Computed values

| Crystal | Symmetry | Method | Calculated direct gap Eg,dir [eV] |
|---|---|---|---|
| O6 Pb2 Sc1 Ta1 | P2_1/c | r2SCAN | 3.061 |